Simulation summary

An O atom (bonded to 4 Zn; 3.85 Å from the defect) at interstitial H (charge -1; as H on metal; nearest metals Zn at 1.6 Å, Zn at 1.7 Å, Zn at 2.7 Å, Zn at 2.9 Å and Zn at 3.0 Å) in non-crystalline Ga-Zn oxide of metal composition Ga:Zn = 1:5 was studied in LAK on r2SCAN geometries (remark: such values missed their lab check; a learned potential made the glass; usually not the lowest form at this charge; includes a lasting rearrangement of the glass), where its electric quadrupole coupling constant C_Q of the O-17 nucleus equals -2.73 MHz.
Within HSE06 on r2SCAN geometries, an O atom (bonded to 1 Ga and 2 Zn; 3.26 Å from the defect) at an O vacancy with one H 3.9 Å away (charge -1; as H on metal; the missing O was bonded to 3 Ga; the metals nearest to the vacant site are Ga at 1.3 Å, Ga at 1.5 Å, Zn at 1.8 Å, Zn at 3.2 Å and Zn at 3.3 Å) in amorphous Ga-Zn oxide (Ga:Zn = 1:1) (remark: such values missed their lab check; a learned potential made the glass; metals trap two of the electrons) is found to have an electric quadrupole coupling constant C_Q of the O-17 nucleus of 5.81 MHz.
Within LAK on r2SCAN geometries, an O atom (neighbours Ga at 1.92 Å (which has 5 O), In at 2.10 Å (5 O), In at 2.15 Å (6 O); 2.5 Å from the defect) at an O vacancy holding one H (charge -1; as H on metal; the missing O was bonded to 2 In and 1 Ga; nearest metals In at 2.0 Å, Ga at 2.2 Å, In at 2.3 Å, In at 3.4 Å and Ga at 3.6 Å) in a-In–Ga–Zn–O with cation ratio In:Ga:Zn = 3:1:1 (remark: such values missed their lab check; a learned potential made the glass; metals trap two of the electrons, and in HSE06 such forms are almost never as stable as charge +1) is found to have an electric quadrupole coupling constant C_Q of the O-17 nucleus of 3.80 MHz and an electric-field-gradient (EFG) asymmetry η of 0.12.
Within r²SCAN, an O atom (neighbours Ga at 1.84 Å (which has 4 O), Zn at 1.91 Å (4 O), Zn at 1.91 Å (4 O); 3.47 Å from the defect) at an O vacancy with one H 4.1 Å away (charge -1; as H on metal; the missing O was bonded to 2 Ga and 1 Zn; the metals nearest to the vacant site are In at 2.0 Å, In at 2.1 Å, In at 2.4 Å, Ga at 2.8 Å and Ga at 3.5 Å) in InGaZnO$_{4}$ in the amorphous state (remark: such values missed their lab check; a learned potential made the glass; it may ionize in a larger cell; metals trap two of the electrons, and in HSE06 such forms are almost never as stable as charge +1) is found to have an electric quadrupole coupling constant C_Q of the O-17 nucleus of 4.54 MHz and an electric-field-gradient (EFG) asymmetry η of 0.67.
An O atom (bonded to 1 In and 2 Ga; 3.95 Å from the defect) at interstitial H (charge -1; as a hydroxyl; nearest metals In at 2.4 Å, Ga at 2.4 Å, Ga at 2.5 Å, Ga at 2.8 Å and Ga at 3.1 Å) in non-crystalline In-Ga oxide of metal composition In:Ga = 1:1 was studied in LAK on r2SCAN geometries (remark: such values missed their lab check; a learned potential made the glass; it may ionize in a larger cell; metals trap two of the electrons, and in HSE06 such forms are almost never as stable as charge +1), where its electric quadrupole coupling constant C_Q of the O-17 nucleus equals -4.16 MHz.
Within LAK on r2SCAN geometries, an O atom (bonded to 1 In and 3 Zn; 2.90 Å from the defect) at an O vacancy (charge 0; the missing O was bonded to 4 Zn; nearest metals Zn at 1.6 Å, Zn at 1.7 Å, Zn at 1.8 Å, Zn at 2.4 Å and Zn at 3.4 Å) in non-crystalline In-Zn oxide of metal composition In:Zn = 1:2 (remark: such values missed their lab check; a learned potential made the glass) is found to have an electric quadrupole coupling constant C_Q of the O-17 nucleus of 1.89 MHz.
An O atom (bonded to 2 Ga and 1 Zn; 2.65 Å from the defect) at interstitial H (charge -1; as a hydroxyl; nearest metals Zn at 2.5 Å, Ga at 2.5 Å, Zn at 2.6 Å, Ga at 2.7 Å and Zn at 2.8 Å) in amorphous Ga-Zn oxide (Ga:Zn = 1:2) was studied in HSE06 on r2SCAN geometries (remark: such values missed their lab check; a learned potential made the glass; it may ionize in a larger cell; metals trap two of the electrons, and in HSE06 such forms are almost never as stable as charge +1), where its electric quadrupole coupling constant C_Q of the O-17 nucleus equals 5.11 MHz.
Within HSE06 on r2SCAN geometries, an O atom (bonded to 1 In, 1 Ga and 1 Zn; 2.98 Å from the defect) (the higher in coupling of 2 such) at an O vacancy (charge 0; the missing O was bonded to 3 In and 1 Zn; nearest metals Zn at 1.9 Å, In at 1.9 Å, In at 2.1 Å, In at 2.3 Å and Ga at 3.3 Å) in a-In–Ga–Zn–O with cation ratio In:Ga:Zn = 2:1:3 (remark: such values missed their lab check; a learned potential made the glass) is found to have an electric quadrupole coupling constant C_Q of the O-17 nucleus of 5.25 MHz.
Within LAK on r2SCAN geometries, an O atom (bonded to 3 Ga; 3.04 Å from the defect) at an O vacancy (charge 0; the missing O was bonded to 2 Ga and 1 Zn; nearest metals Ga at 1.6 Å, Ga at 1.6 Å, Zn at 2.3 Å, Ga at 2.9 Å and Ga at 3.2 Å) in non-crystalline Ga-Zn oxide of metal composition Ga:Zn = 5:1 (remark: such values missed their lab check; a learned potential made the glass) is found to have an electric quadrupole coupling constant C_Q of the O-17 nucleus of 5.59 MHz.
Within HSE06 on r2SCAN geometries, an O atom (bonded to 1 In, 2 Ga and 1 Zn; 2.43 Å from the defect) at interstitial H (charge -1; as H on metal; nearest metals Ga at 1.7 Å, Ga at 1.8 Å, Ga at 2.6 Å, Zn at 2.7 Å and In at 3.1 Å) in amorphous In-Ga-Zn oxide (In:Ga:Zn = 1:4:1) (remark: such values missed their lab check; a learned potential made the glass; usually not the lowest form at this charge) is found to have an electric quadrupole coupling constant C_Q of the O-17 nucleus of -3.34 MHz.
Within r²SCAN, an O atom (bonded to 1 In and 3 Ga; 3.63 Å from the defect) at interstitial H (charge -1; as a hydroxyl; nearest metals Ga at 2.3 Å, Ga at 2.6 Å, In at 2.7 Å, Ga at 2.8 Å and Ga at 3.1 Å) in amorphous In-Ga oxide (In:Ga = 1:5) (remark: such values missed their lab check; a learned potential made the glass; metals trap two of the electrons, and in HSE06 such forms are almost never as stable as charge +1) is found to have an electric quadrupole coupling constant C_Q of the O-17 nucleus of 3.14 MHz and an electric-field-gradient (EFG) asymmetry η of 0.19.
Within HSE06 on r2SCAN geometries, an O atom (bonded to 2 Ga at 1.78 to 1.83 Å) in amorphous Ga2O3 (defect-free, quenched sample 7) (remark: such values missed their lab check; a learned potential made the glass) is found to have an electric quadrupole coupling constant C_Q of the O-17 nucleus of 5.21 MHz.
Within LAK on r2SCAN geometries, an O atom (bonded to 3 In and 1 Ga; to 2 In and 1 Ga without the defect; 2.96 Å from the defect) at interstitial H (charge -1; as a hydroxyl; nearest metals Ga at 2.6 Å, Ga at 2.6 Å, In at 2.6 Å, Ga at 2.6 Å and In at 2.7 Å) in amorphous In-Ga-Zn oxide (In:Ga:Zn = 3:2:1) (remark: such values missed their lab check; a learned potential made the glass; it may ionize in a larger cell; metals trap two of the electrons, and in HSE06 such forms are almost never as stable as charge +1) is found to have an electric quadrupole coupling constant C_Q of the O-17 nucleus of 2.95 MHz.
An O atom (bonded to 2 In and 2 Zn; 3.82 Å from the defect) at interstitial H (charge -1; as a hydroxyl; nearest metals In at 2.7 Å, Zn at 2.7 Å, Ga at 2.8 Å, Zn at 2.8 Å and Zn at 3.3 Å) in a-In–Ga–Zn–O with cation ratio In:Ga:Zn = 5:1:6 was studied in r²SCAN (remark: such values missed their lab check; a learned potential made the glass; it may ionize in a larger cell; metals trap two of the electrons, and in HSE06 such forms are almost never as stable as charge +1), where its electric quadrupole coupling constant C_Q of the O-17 nucleus equals -2.15 MHz and its electric-field-gradient (EFG) asymmetry η equals 0.54.
An O atom (bonded to 3 In; 3.92 Å from the defect) at an O vacancy holding one H (charge -1; as H on metal; the missing O was bonded to 2 In and 1 Ga; nearest metals Ga at 1.5 Å, In at 2.0 Å, In at 2.6 Å, In at 3.2 Å and Ga at 3.2 Å) in amorphous In-Ga oxide (In:Ga = 2:1) was studied in HSE06 on r2SCAN geometries (remark: such values missed their lab check; a learned potential made the glass; it may ionize in a larger cell; metals trap two of the electrons, and in HSE06 such forms are almost never as stable as charge +1), where its electric quadrupole coupling constant C_Q of the O-17 nucleus equals 6.06 MHz.
Within HSE06 on r2SCAN geometries, an O atom (bonded to 4 Zn; 2.40 Å from the defect) at interstitial H (charge +1; as a hydroxyl; nearest metals Zn at 2.4 Å, In at 2.5 Å, Zn at 2.5 Å, In at 2.9 Å and Zn at 3.1 Å) in non-crystalline In-Zn oxide of metal composition In:Zn = 2:1 (remark: such values missed their lab check; a learned potential made the glass) is found to have an electric quadrupole coupling constant C_Q of the O-17 nucleus of 2.58 MHz.